Simulation summary

formula & symmetry & system & theory & remark & result \\
\hline
disilicon dinitride oxide (Si$_2$N$_2$O) & No. 36 & Cu$_{i}$ diffusion, path: the lowest for long-range travel along one line, charge 0 & r2SCAN & the supercell may bias an open shell's anisotropy; not checked against measurements & migration energy E$_m$ at ΔV/V$_0$ = -1.5% (hydrostatic) 0.289 eV; migration energy E$_m$ at ΔV/V$_0$ = +1.5% (hydrostatic) 0.264 eV; E$_m$ at -2% biaxial (001) in-plane strain 0.385 eV; E$_m$ at +2% biaxial (001) in-plane strain 0.195 eV; diffusion barrier under uniaxial [100] loading, strain -1% 0.298 eV; diffusion barrier under uniaxial [100] loading, strain +1% 0.267 eV \\
zinc-blende GaP & F-43m & Sc migration by the vacancy mechanism, path: the lowest for long-range travel, on Ga's site, paired with a vacancy of Ga, charge -3 & r2SCAN & a rival form or path lies close; not checked against measurements & migration energy E$_m$ at ΔV/V$_0$ = -1.5% (hydrostatic) 2.122 eV; migration energy E$_m$ at ΔV/V$_0$ = +1.5% (hydrostatic) 2.140 eV; diffusion barrier with -2% equibiaxial strain applied in the (001) plane (most favourable orientation) 1.989 eV; diffusion barrier with +2% equibiaxial strain applied in the (001) plane (most favourable orientation) 2.034 eV; minimum hopping barrier among orientations at ε = -1% under uniaxial stress σ ∥ [110] 2.074 eV; minimum hopping barrier among orientations at ε = +1% under uniaxial stress σ ∥ [110] 2.105 eV \\